First-principles data

We ran DFT (r2SCAN) on MnPt7Si2 (I4/mmm) and found that its elastic constant (C11) is 314 GPa, its elastic constant (C12) is 199 GPa, its elastic constant (C13) is 168 GPa, its elastic constant (C33) is 314 GPa, its elastic constant (C44) is 69.5 GPa and its elastic constant (C66) is 130 GPa.